When (Y,Ta)-codoped HfO2 in the non-polar Pbcn phase, with Y on 6.25% and Ta on 6.25% of cation sites (in-plane cell vectors of the polar phase's (001) plane scaled by 0% biaxial strain, own orientation of lowest energy, one special quasi-random Hf28Y2Ta2O64 cell) is calculated with r²SCAN+rVV10, the mean atomic charge of Y from Bader analysis is 2.27 e, the mean atomic charge of Hf from Bader analysis is 2.74 e, the mean atomic charge of Ta from Bader analysis is 3.05 e and the mean atomic charge of O from Bader analysis is -1.37 e.